{"compound": "BaAg3Sn2", "space_group": "C2/m, no. 12", "method": "DFT (r2SCAN)", "density of states at the Fermi energy including spin-orbit interaction [per eV per atom]": 0.50}
{"compound": "LiCaPb", "space_group": "P-6m2, no. 187", "method": "DFT (r2SCAN)", "density of states at the Fermi energy including spin-orbit interaction [per eV per atom]": 0.31}
{"compound": "Ca3Pt6SiB2", "space_group": "R-3m, no. 166", "method": "DFT (r2SCAN)", "density of states at the Fermi energy including spin-orbit interaction [per eV per atom]": 0.32, "E_coh with spin-orbit coupling [eV atom⁻¹]": 5.39}
{"compound": "InTe (indium monotelluride)", "space_group": "P6_3/mmc, no. 194", "method": "r²SCAN+rVV10", "density of states at the Fermi energy including spin-orbit interaction [per eV per atom]": 0.31}
{"compound": "Ni3Pt3Sn2", "space_group": "Pmmm, no. 47", "method": "DFT (r2SCAN)", "density of states at the Fermi energy including spin-orbit interaction [per eV per atom]": 0.36}
{"compound": "La6AuIn", "space_group": "I4/mmm, no. 139", "method": "DFT (r2SCAN)", "density of states at the Fermi energy including spin-orbit interaction [per eV per atom]": 1.05}
{"compound": "Ce5Am2O13", "space_group": "R3m, no. 160", "method": "DFT (r2SCAN)", "density of states at the Fermi energy including spin-orbit interaction [per eV per atom]": 0.36}
{"compound": "Ba3Mg2Bi4", "space_group": "C2/m, no. 12", "method": "r²SCAN+rVV10", "density of states at the Fermi energy including spin-orbit interaction [per eV per atom]": 0.12}
{"compound": "Y2PTe", "space_group": "R3m, no. 160", "method": "r²SCAN+rVV10", "density of states at the Fermi energy including spin-orbit interaction [per eV per atom]": 0.49}
{"compound": "AgPoF6", "space_group": "Fm-3m, no. 225", "method": "DFT (r2SCAN)", "density of states at the Fermi energy including spin-orbit interaction [per eV per atom]": 0.17}
{"compound": "La4PdTe3", "space_group": "Cmmm", "method": "r²SCAN+rVV10", "density of states at the Fermi energy including spin-orbit interaction [per eV per atom]": 0.64}
{"compound": "LaY2PdPt2Sn3", "space_group": "Amm2, no. 38", "method": "DFT (r2SCAN)", "density of states at the Fermi energy including spin-orbit interaction [per eV per atom]": 0.31}